DFT results

Calculations on SrTeF6 [P4/nmm, #129] with r2SCAN yield a magnetic moment of 0.00 μB per atom. Calculations on Mn5Al2Si3 [P21, #4] with r2SCAN yield a magnetic moment of 1.23 μB per atom. With r2SCAN+rVV10, we obtain for Th3AuAsSe [Imm2] a magnetic moment of 0.00 μB per atom. With r2SCAN, we obtain for Ga5Hf6N10 [P3m1, #156] a magnetic moment of 0.00 μB per atom. Calculations on AgSiTe2 [P21/c, #14] with r2SCAN+rVV10 yield a magnetic moment of 0.00 μB per atom. Calculations on CrSi3 [C2/m, #12] with r2SCAN (remark: the magnetic order is undecided) yield a magnetic moment of 0.07 μB per atom. Calculations on Mn3FeIr2 [P1, #1] with r2SCAN (remark: the magnetic order is undecided) yield a magnetic moment of 0.00 μB per atom. With r2SCAN+U, we obtain for FeTiSiO5 [Cc] a magnetic moment of 0.00 μB per atom. With r2SCANh, we obtain for chalcopyrite MgSiP2 a magnetic moment of 0.00 μB per atom. Calculations on Co2IrAl4 [I4/mmm, #139] with r2SCAN yield a magnetic moment of 0.00 μB per atom. Calculations on CsPO3 [Pma2, #28] with r2SCAN0 yield a magnetic moment of 0.00 μB per atom. Calculations on Mo3PN4 [R3m, #160] with r2SCAN+rVV10 yield a magnetic moment of 0.00 μB per atom. Calculations on Ga2Te3 [Imm2, #44] with r2SCAN+rVV10 yield a magnetic moment of 0.00 μB per atom. Calculations on CsSr4YAs4 [Pmn21, #31] with r2SCAN yield a magnetic moment of 0.00 μB per atom. Calculations on GeSiO4 [I-4, #82] with r2SCAN yield a magnetic moment of 0.00 μB per atom. With r2SCAN, we obtain for SrRu2SiBi2 [P1] a magnetic moment of 0.00 μB per atom. With r2SCAN, we obtain for Cr2Si [P31m, #157] a magnetic moment of 0.00 μB per atom. Calculations on Mn3SiSe5 [P2221, #17] with r2SCAN+rVV10 yield a magnetic moment of 0.00 μB per atom. With r2SCAN, we obtain for ScNi4Be8 [I4/mmm, #139] a magnetic moment of 0.00 μB per atom. Calculations on MgTa2O5 [C2/m] with r2SCAN yield a magnetic moment of 0.00 μB per atom. With r2SCAN+rVV10, we obtain for Au2SbO3 [Pmmm, #47] a magnetic moment of 0.00 μB per atom. Calculations on TiRu3O6 [P-1, #2] with r2SCAN+U yield a magnetic moment of 0.00 μB per atom. Calculations on Zn2Ti3O8 [Cmce, #64] with r2SCAN yield a magnetic moment of 0.00 μB per atom. Calculations on ScTi3N5 [Cmcm] with r2SCAN yield a magnetic moment of 0.00 μB per atom. Calculations on SrLaAlTiO6 [F-43m, #216] with HSE06 yield a magnetic moment of 0.00 μB per atom. With r2SCAN, we obtain for ScIn4N5 [Pmc21, #26] a magnetic moment of 0.00 μB per atom. Calculations on CaNiGe2O6 [C2/c] with r2SCAN yield a magnetic moment of 0.00 μB per atom. With r2SCAN, we obtain for Mn2Ni2SiAs [Pmc21, #26] a magnetic moment of 1.17 μB per atom. Calculations on Au4BeCd3 [I4/mmm, #139] with r2SCAN+rVV10 yield a magnetic moment of 0.00 μB per atom. With r2SCAN, we obtain for BaPt5In2 [Pna21] a magnetic moment of 0.00 μB per atom. Calculations on NbMn2 [P63/mmc] with r2SCAN yield a magnetic moment of 0.00 μB per atom. Calculations on NaTa3O6 [Immm, #71] with r2SCANh yield a magnetic moment of 0.00 μB per atom.